Calculated properties

Formula  Symmetry  Method  Remark  Magnetic moment [μB per atom]
GdLiSb<sub>2</sub>  P4/nmm, No. 129  r2SCAN  -  0.00
AlFeMn  P4/nmm, No. 129  r2SCAN+rVV10  -  0.00
Al<sub>4</sub>YCa  F-43m, No. 216  r2SCAN  -  0.00
ZrGeTe  P4/nmm  rev-vdW-DF2  -  0.00
K<sub>3</sub>BAs<sub>2</sub>  C2/c, No. 15  r2SCAN  -  0.00
MgSc<sub>2</sub>Th  P4/mmm, No. 123  r2SCAN  -  0.00
2H delafossite silver aluminium oxide  -  r2SCAN  -  0.00
Ir<sub>2</sub>PdF<sub>9</sub>  P-1, No. 2  r2SCAN  -  0.00
GaIr<sub>3</sub>U<sub>2</sub>  P6<sub>3</sub>/mmc, No. 194  r2SCAN  -  0.65
MoScO<sub>4</sub>  P-1, No. 2  r2SCAN  -  0.00
erbium orthoaluminate perovskite  -  r2SCAN  4f moments left out  0.00
Al<sub>2</sub>Au<sub>2</sub>Ce  P4/nmm, No. 129  r2SCAN  -  0.00
CuGe<sub>2</sub>As<sub>3</sub>  Cc, No. 9  r2SCAN  -  0.00
PdSnAs  P21/c  r2SCAN+rVV10  -  0.00
Pd<sub>5</sub>Co  C2/m, No. 12  r2SCAN  -  0.61
PtZnSr<sub>3</sub>O<sub>6</sub>  R-3c, No. 167  HSE06+D3  -  0.00
CuSr<sub>2</sub>GeSi<sub>2</sub>  Pmm2, No. 25  r2SCAN+rVV10  -  0.00
CaLaFeSnO6  Pc  r2SCAN+U  -  0.00
ScNaS<sub>2</sub>  R-3m, No. 166  r2SCAN  -  0.00
AgGa5Te8  P-42m  r2SCAN+rVV10  -  0.00
Sb<sub>4</sub>As<sub>3</sub>  R-3m, No. 166  r2SCAN+rVV10  -  0.00
TiCdLi<sub>2</sub>O<sub>4</sub>  I-42m, No. 121  HSEsol  -  0.00
Ba3OTe  Pm-3m  r2SCAN+rVV10  -  0.00
ilmenite-type lithium metaniobate  -  HSE06+D3  -  0.00
Ge<sub>2</sub>MoO<sub>5</sub>  P2<sub>1</sub>/c, No. 14  r2SCAN+rVV10  -  0.00
ThGeSe  I4/mmm  r2SCAN  -  0.00
Fe4(P4O13)(PO4)(P2O7)  P-1  r2SCAN+U  the magnetic order is undecided  0.14
Y4ScMg3  P4/mmm  r2SCAN  -  0.00
Ti<sub>2</sub>Al<sub>5</sub>NaO<sub>12</sub>  Pbam, No. 55  r2SCAN  -  0.00
SrBiS2F  P4/nmm  r2SCAN+rVV10  -  0.00
WTiZnBa<sub>3</sub>O<sub>9</sub>  P3m1, No. 156  r2SCANh  -  0.00
Cu8Be  I4/mmm  r2SCAN  -  0.00